Compound & Symmetry & System & Method & Remark & Result \\
\hline
tetragonal Mo$_{5}$Si$_{3}$ & - & - & RPBE + Boltzmann transport & the same calculation in r2SCAN missed its lab check; the mean free path is too short for Boltzmann transport to be reliable & electron-phonon resistivity at 373 K along [100] 58.4 uOhm cm; phonon-limited electrical resistivity along c at 373 K 69.8 uOhm cm; ρ$_{ph}$,avg at 373 K (average over directions) 61.8 uOhm cm \\
4H-SiC(0001), with one H on each top Si atom, after adsorbing 4.1 HCl per nm² & - & 0.98 nm² cell & HSE06//r²SCAN+rVV10 & a rebuilt layer, which a real surface needn't reach; on the hexagonally stacked one of this polytype's two terraces; r2SCAN+rVV10 missed its lab check on level shifts & vacuum-level shift ΔE$_{vac}$ from the unmodified surface, with the slab-interior potential as reference 0.52 eV \\
amorphous In-Ga-Zn oxide (In:Ga:Zn = 10:1:1) & - & In atom (bonded to 6 O at 2.10 to 2.36 Å), defect-free, quenched sample 4 & HSE06 on r²SCAN geometries & such values missed their lab check, which had only other elements; a learned potential made the glass & C_Q (e²qQ/h) of ¹¹⁵In -250 MHz \\
180° wall between polar domains on the (21-30) plane of wurtzite AlN & - & an IDB* with a kink every 2½ cells, whose step moves those kinks & r²SCAN+rVV10 & not checked against measurements & domain-wall energy 292.4 mJ/m²; E$_{a}$ for one-step motion of the whole domain wall, per unit area 200.9 mJ/m²; E$_{c}$ for barrierless motion of the whole domain wall (0 K) 27 MV/cm; polarisation difference between the two domains separated by the wall 269.7 μC cm⁻² \\
amorphous In-Ga-O with In:Ga = 1:1 & - & O atom (of a hydroxyl; neighbours In at 2.17 Å (which has 5 O), In at 2.34 Å (6 O), In at 2.59 Å (7 O); H at 0.980 Å; 0.98 Å from the defect) at interstitial H (charge +1; as a hydroxyl; nearest metals In at 2.7 Å, In at 2.7 Å, In at 2.9 Å, Ga at 2.9 Å and In at 3.0 Å), 1 eV broadening, energy scale calibrated to ZnO's measured peak & r²SCAN with half a core hole & such values missed their lab check; a learned potential made the glass & O K-edge onset energy (σ = 0.25 Mb) 533.00 eV; intensity-weighted mean energy of the O K-edge absorption (528–548 eV) 539.73 eV; energy of the 1st of 2 peaks in the oxygen K-edge X-ray absorption spectrum 537.4 eV; energy position of oxygen K-edge XANES peak 2 of 2 540.0 eV \\
α-cristobalite SiO$_{2}$(101) terminated by 4.9 non-geminal single silanol groups per nm² & - & reaction O-MoCl4* + H2O + H2O → O-MoCl3(OH)* + HCl + H2O (co-reactant's ligand exchange; following O-H* + MoCl5 → O-MoCl4* + HCl; the grafted Mo is bonded to one O of the surface), 1.63 nm² cell & transition-state theory on rev-vdW-DF2//r²SCAN+rVV10 & r2SCAN+rVV10 missed its lab check on barriers; the products lie above the transition state; the saddle may be that of another motion & log₁₀ of the first-order rate constant for crossing the barrier from an intermediate, in s⁻¹, at 100 °C 3.3; log₁₀ of the first-order rate constant for crossing the barrier from an intermediate, in s⁻¹, at 200 °C 5.7; log₁₀ of the first-order rate constant for crossing the barrier from an intermediate, in s⁻¹, at 300 °C 7.2; log₁₀ of the first-order rate constant for crossing the barrier from an intermediate, in s⁻¹, at 400 °C 8.4 \\
am-InGaZnO$_{4}$ & - & Ga atom (bonded to 4 O at 1.80 to 1.89 Å) (the lower in coupling of 2 such), defect-free, quenched sample 7 & r²SCAN with semicore states & such values missed their lab check; a learned potential made the glass & ⁷¹Ga NMR quadrupolar coupling parameter C_Q -28.0 MHz \\
dissociative attachment of a free electron to NbOCl (gas phase, products NbO⁻ and Cl) & - & - & ωB97M-V//ωB97X-D3(BJ) & not checked against measurements & thermochemical threshold at 0 K 3.41 eV \\
beta-Si$_{3}$N$_{4}$ & - & Gd$_{\mathrm{Si}}$ center & r²SCAN with HSE06 band edges & such peaks were too low in GaN; this method missed its lab check on levels & vertical emission energy for radiative electron capture by the 0 state 2.85 eV \\
gaseous Hf(thd)3(NO3) & - & from the crystal with space group P-1, 2 formula units per primitive cell, an ordered model of a disordered crystal & rev-vdW-DF2 & - & magnitude of the molecular dipole 4.98 D; average Hf-O bond distance 2.179 Å \\
rutile TiO2 with 2 B for Ti and 1 O vacancy in 12 formula units & - & lowest arrangement found, stress-free, space group P1, the ideal rutile cell's axes a ≤ b & PBEsol & not checked against measurements; the rutile cell is partly reconstructed; the rutile cell can't hold a distortion that may lower it; the cell is polar, so this may be a frozen ferroelectric's response; undoped rutile TiO2 comes out much too soft; includes local shifts around the defects & polarization P from ionic displacements and formal charges 22.5 μC cm⁻² \\
beta-Ga$_{2}$O$_{3}$ & C2/m, No. 12 & V$_{\mathrm{Ga}}$-Ge$_{\mathrm{Ga}}$ pair, in its lowest form at each charge & DD-r²SCAN & its two charges lie on unlike sites or axes; not checked against measurements & trap level E$_{t}$ − E$_{v}$ (0/2-) 2.48 eV; rate of change with pressure of E$_{T}$ − E$_{V}$ for the (0/-2) level 19 meV/GPa; ∂(E$_{CBM}$ − ε(0/-2))/∂P 26 meV/GPa \\
V_O near the a-Al$_{2}$O$_{3}$/β-Ga$_{2}$O$_{3}$(-201) interface & - & 1.1 Å into the amorphous Al2O3 from interface 1, total charge +1, reaction: H in the O vacancy → the vacancy + H on a nearby anion & HISS & one path at one site in one model; the products have a lower arrangement; not checked against measurements & activation energy for the reverse reaction, E$_{a}$,r 0.10 eV; E$_{FS}$ − E$_{IS}$ 2.28 eV \\
SiO$_{2}$ on the (110) surface of Si$_{0.75}$Ge$_{0.25}$ constrained in plane to the silicon lattice & - & Si atom (bonded to 4 O at 1.61 to 1.63 Å; 3.2 Å from the defect's centre; 2.4 Å into the amorphous SiO2 from the interface) at interstitial H (charge -1; at the interface) in a stack & HSE06 ΔSCF & atoms' shifts narrowly missed their lab check; one small model of the interface; the frozen core made Si's shifts 12% too large in test molecules; includes this model's interface dipole & Si 2p XPS peak shift towards higher binding energy from the mean peak position inside defect-free Si$_{0.75}$Ge$_{0.25}$ 3.04 eV \\
non-crystalline In–Ga–Zn oxide with [In]:[Ga]:[Zn] = 1:4:1 & - & O atom (bonded to 2 Ga and 1 Zn; 2.91 Å from the defect) at an O vacancy holding one H (charge -1; as H on metal; the missing O was bonded to 1 In and 2 Ga; nearest metals Ga at 1.7 Å, In at 1.8 Å, Ga at 2.3 Å, Ga at 3.2 Å and Ga at 3.3 Å) & HSE06 on r²SCAN geometries & such values missed their lab check; a learned potential made the glass; metals trap two of the electrons, and in HSE06 such forms are almost never as stable as charge +1; the sign means little, as η is near 1 & ¹⁷O QCC (C_Q) -5.15 MHz \\
gaseous MoO2(NEt2)⁻ & - & singlet, anion of: (diethylamido)dioxomolybdenum & ωB97X-D3(BJ) & - & Hirshfeld atomic charge of Mo 0.37 e; Hirshfeld partial charge on each oxygen atom -0.51 e; sum of Hirshfeld atomic charges over the diethylamido ligand -0.35 e \\
unimolecular gas-phase decomposition of Rh(SiH$_{3}$)(CO)$_{2}$ to Rh(CO)$_{2}$ + SiH$_{3}$ & - & - & ωB97M-V//ωB97X-D3(BJ) & not checked against measurements & energy required to break the bond at T = 0 K 2.92 eV \\
bare TiN(100) surface & - & reaction Ru(EtCp)2 → C14H17Ru* + H* (by C-H scission, on the surface's metal atoms; Ru(EtCp)2 = bis(ethylcyclopentadienyl)ruthenium) at a full inhibitor layer of bis(dimethylamino)dimethylsilane (bound by SiMe2(NMe2)2 → SiC4H12N* + C2H6N*; 1.1 per nm²), less one molecule per cell,, 1.78 nm² cell & optB88-vdW//r²SCAN+rVV10 & not checked against measurements; from a constrained structure, not a true saddle & transition-state energy referenced to the reactants at infinite separation 0.15 eV; activation barrier from the adsorbed state 1.36 eV; TS energy on the inhibited surface relative to that on the uninhibited surface, each at its best site -0.06 eV \\
RP-phase Sr$_{2}$SnO$_{4}$ & - & stress-free, space group P42/ncm & r²SCAN+rVV10 & not checked against measurements & ⟨Sr–X⟩ bond length 2.640 Å; minimum first-shell bond length R$_{min}$ of Sr 2.402 Å; effective co-ordination number of strontium 7; Δr$_{max}$(Sr) from the ideal site 0.11 Å; ⟨Sn–X⟩ bond length 2.049 Å; minimum first-shell bond length R$_{min}$ of Sn 2.034 Å \\
gas-phase reaction Ir(acac)(cod) → Ir(cod) + acac & - & acac: acetylacetonate, cod: 1,5-cyclooctadiene & r²SCAN+rVV10//PBE0-D3(BJ) & not checked against measurements & reaction enthalpy at 298 K 492.8 kJ/mol \\
gaseous TaH2Cl & - & name: chlorodihydridotantalum & binary-encounter-Bethe (BEB) theory on Hartree-Fock orbitals with an ωB97M-V threshold & not checked against measurements; Hartree-Fock's electronic state may differ from DFT's & maximum total EI cross section 9.36 Å²; incident electron energy at maximum ionization cross section 64 eV \\
Ga1 N1 & - & Ni$_{\mathrm{i}}$ center, charge +2, spin 1, about C3v symmetry, nucleus: Ga with 4 N at 1.93 to 2.01 Å, 3.93 Å from the atom with the most spin, mean of 3 alike & DD-PBE0 on HSE06 geometries & the isotropic part lacks core polarization & isotropic hf interaction constant a of ⁶⁹Ga 7.25 MHz; dipolar hyperfine coupling T(⁶⁹Ga) (A∥ = A$_{iso}$ + 2T) 1.70 MHz \\
B1 Nb1 Ru1 & Pmma, No. 51 & r2SCAN structure, axes b < c < a & r²SCAN + spin-orbit coupling + Boltzmann transport with a constant relaxation time & the same calculation in r2SCAN missed its lab check on Hall coefficients for a constant mean free path; a component's sign depends on the scattering that is assumed; so anisotropic that a polycrystal's value can lie far from the mean & initial slope dρ_H/dB of the ordinary Hall resistivity for B ∥ a at 295 K (negative if electron-like) 1.15 ×10⁻¹⁰ m³/C; initial slope dρ_H/dB of the ordinary Hall resistivity for B ∥ b at 295 K (negative if electron-like) -10.5 ×10⁻¹⁰ m³/C; low-field ordinary R$_{H}$ (295 K, H ∥ c) -2.73 ×10⁻¹⁰ m³/C; direction-averaged ordinary low-field Hall coefficient R$_{H}$ at 295 K (negative for electrons) -4.04 ×10⁻¹⁰ m³/C \\
non-crystalline In–Ga–Zn oxide with [In]:[Ga]:[Zn] = 1:3:2 & - & O atom (neighbours Ga at 1.91 Å (which has 3 O), Ga at 2.00 Å (5 O), Zn at 2.05 Å (4 O), Zn at 2.17 Å (4 O); 3.16 Å from the defect) at an O vacancy (charge +1; the missing O was bonded to 1 In, 1 Ga and 2 Zn; nearest metals Ga at 1.6 Å, Zn at 1.9 Å, Zn at 2.3 Å, In at 2.7 Å and Ga at 3.5 Å) & LAK on r²SCAN geometries & a learned potential made the glass; this form is never the stable one in HSE06 & s-orbital spin population in the atom's PAW sphere 0.005 electrons; p contribution to the atom's net spin in its projector augmented-wave (PAW) sphere 0.054 electrons \\